Within r2SCAN, an O atom (bonded to 2 Ga and 1 Zn at 1.83 to 2.05 Å) in a-GaZnO (Ga:Zn = 1:1) (melt-quench model no. 3, without defects) (remark: such values missed their lab check; a learned potential made the glass) is found to have a quadrupole coupling C_Q of ¹⁷O of 5.03 MHz and a field-gradient asymmetry η of 0.26.
An O atom (bonded to 2 Ga and 1 Zn; 3.63 Å from the defect) at interstitial H (charge -1; as a hydroxyl; nearest metals Ga at 2.4 Å, Zn at 2.4 Å, Zn at 2.5 Å, Ga at 3.0 Å and Ga at 3.4 Å) in a-GaZnO (Ga:Zn = 2:1) was studied in LAK on r²SCAN geometries (remark: such values missed their lab check; a learned potential made the glass; metals trap two of the electrons; includes a lasting rearrangement of the glass), where its quadrupole coupling C_Q of ¹⁷O equals 4.94 MHz.
An O atom (bonded to 2 In and 2 Zn; 3.32 Å from the defect) at an O vacancy (charge +2; the missing O was bonded to 1 In and 2 Zn; nearest metals In at 2.1 Å, Zn at 2.3 Å, Zn at 2.4 Å, Zn at 3.1 Å and Zn at 3.1 Å) in a-InZnO (In:Zn = 1:5) was studied in HSE06 on r²SCAN geometries (remark: such values missed their lab check; a learned potential made the glass), where its quadrupole coupling C_Q of ¹⁷O equals -2.33 MHz.
Within LAK on r²SCAN geometries, an O atom (bonded to 1 In and 3 Zn; 2.74 Å from the defect) at interstitial H (charge -1; as H on metal; nearest metals In at 1.9 Å, In at 2.0 Å, In at 2.2 Å, In at 3.0 Å and Zn at 3.3 Å) in amorphous In-Zn oxide (In:Zn = 2:1) (remark: such values missed their lab check; a learned potential made the glass; usually not the lowest form at this charge; includes a lasting rearrangement of the glass) is found to have a quadrupole coupling C_Q of ¹⁷O of -1.82 MHz.
Within LAK on r²SCAN geometries, an O atom (bonded to 1 In and 2 Ga; to 2 In and 2 Ga without the defect; 3.29 Å from the defect) at an O vacancy holding one H (charge -1; as H on metal; the missing O was bonded to 3 In and 1 Zn; nearest metals In at 1.9 Å, Zn at 2.2 Å, In at 2.3 Å, In at 2.5 Å and Ga at 3.2 Å) in amorphous In-Ga-Zn oxide (In:Ga:Zn = 4:1:1) (remark: such values missed their lab check; a learned potential made the glass; it may ionize in a larger cell; metals trap two of the electrons, and in HSE06 such forms are almost never as stable as charge +1) is found to have a quadrupole coupling C_Q of ¹⁷O of 4.72 MHz.
Within HSE06 on r²SCAN geometries, an O atom (bonded to 4 In; 3.87 Å from the defect) at interstitial H (charge +1; as a hydroxyl; nearest metals Zn at 2.3 Å, In at 2.4 Å, In at 2.4 Å, In at 2.6 Å and In at 3.7 Å) in a-InZnO (In:Zn = 5:1) (remark: such values missed their lab check; a learned potential made the glass) is found to have a quadrupole coupling C_Q of ¹⁷O of -2.47 MHz.
An O atom (bonded to 1 In, 1 Ga and 1 Zn at 1.84 to 2.13 Å) in a-InGaZnO (In:Ga:Zn = 3:2:1) (melt-quench model no. 5, without defects) was studied in HSE06 on r²SCAN geometries (remark: such values missed their lab check; a learned potential made the glass), where its quadrupole coupling C_Q of ¹⁷O equals -4.70 MHz.
Within LAK on r²SCAN geometries, an O atom (bonded to 1 In and 2 Ga; 3.26 Å from the defect) at an O vacancy holding two H (charge +2; as one H on metal and a hydroxyl; the missing O was bonded to 1 In and 2 Ga; nearest metals Ga at 1.8 Å, Ga at 1.9 Å, In at 2.5 Å, Ga at 3.2 Å and Ga at 3.6 Å) in a-InGaO (In:Ga = 1:5) (remark: such values missed their lab check; a learned potential made the glass; the sign means little, as η is near 1) is found to have a quadrupole coupling C_Q of ¹⁷O of 3.87 MHz.
Within LAK on r²SCAN geometries, an O atom (bonded to 3 Ga; 2.57 Å from the defect) at an O vacancy holding one H (charge +1; as H on metal; the missing O was bonded to 3 Ga; nearest metals Ga at 1.8 Å, Ga at 2.2 Å, Ga at 2.3 Å, Ga at 3.1 Å and Ga at 3.6 Å) in amorphous-phase Ga₂O₃ (remark: such values missed their lab check; a learned potential made the glass) is found to have a quadrupole coupling C_Q of ¹⁷O of 5.22 MHz.
Within r2SCAN, an O atom (bonded to 2 In and 1 Ga at 1.87 to 2.17 Å) in amorphous In-Ga-Zn oxide (In:Ga:Zn = 1:2:1) (defect-free, quenched sample 7) (remark: such values missed their lab check; a learned potential made the glass) is found to have a quadrupole coupling C_Q of ¹⁷O of 5.96 MHz and a field-gradient asymmetry η of 0.12.
An O atom (bonded to 2 In and 1 Ga; 3.68 Å from the defect) at interstitial H (charge +1; as a hydroxyl; nearest metals In at 2.4 Å, Ga at 2.4 Å, Ga at 2.5 Å, In at 2.6 Å and In at 3.8 Å) in a-InGaO (In:Ga = 1:1) was studied in HSE06 on r²SCAN geometries (remark: such values missed their lab check; a learned potential made the glass), where its quadrupole coupling C_Q of ¹⁷O equals 5.35 MHz.
An O atom (bonded to 1 In and 3 Zn at 1.99 to 2.24 Å) in a-InZnO (In:Zn = 1:2) (melt-quench model no. 6, without defects) was studied in HSE06 on r²SCAN geometries (remark: such values missed their lab check; a learned potential made the glass), where its quadrupole coupling C_Q of ¹⁷O equals 2.40 MHz.
Within HSE06 on r²SCAN geometries, an O atom (bonded to 1 Ga and 2 Zn; 2.98 Å from the defect) at an O vacancy (charge 0; the missing O was bonded to 2 Ga and 1 Zn; nearest metals Ga at 1.3 Å, Ga at 1.5 Å, Zn at 3.1 Å, Ga at 3.9 Å and In at 3.9 Å) in reduced-density amorphous InGaZnO₄ (ρ = 5.24 g cm⁻³) (remark: such values missed their lab check; a learned potential made the glass) is found to have a quadrupole coupling C_Q of ¹⁷O of 4.78 MHz.
An O atom (bonded to 3 In and 1 Ga; 3.19 Å from the defect) at an O vacancy holding two H (charge 0; as two H on metals; the missing O was bonded to 2 In and 1 Ga; nearest metals In at 1.8 Å, In at 2.1 Å, Ga at 2.9 Å, In at 3.2 Å and In at 3.5 Å) in a-InGaZnO (In:Ga:Zn = 10:1:1) was studied in r2SCAN (remark: such values missed their lab check; a learned potential made the glass; the sign means little, as η is near 1), where its quadrupole coupling C_Q of ¹⁷O equals -4.36 MHz and its field-gradient asymmetry η equals 0.99.
An O atom (bonded to 1 In, 1 Ga and 1 Zn; 2.99 Å from the defect) at interstitial H (charge +1; as a hydroxyl; nearest metals Ga at 2.4 Å, Zn at 2.5 Å, Ga at 3.1 Å, Ga at 3.2 Å and Ga at 3.3 Å) in a-InGaZnO (In:Ga:Zn = 1:4:1) was studied in LAK on r²SCAN geometries (remark: such values missed their lab check; a learned potential made the glass; includes a lasting rearrangement of the glass), where its quadrupole coupling C_Q of ¹⁷O equals 3.91 MHz.
An O atom (bonded to 2 In and 1 Ga; 2.85 Å from the defect) at interstitial H (charge -1; as H on metal; nearest metals In at 1.8 Å, In at 2.0 Å, Ga at 2.4 Å, Ga at 3.3 Å and Ga at 3.6 Å) in a-InGaO (In:Ga = 2:1) was studied in LAK on r²SCAN geometries (remark: such values missed their lab check; a learned potential made the glass; usually not the lowest form at this charge), where its quadrupole coupling C_Q of ¹⁷O equals 4.89 MHz.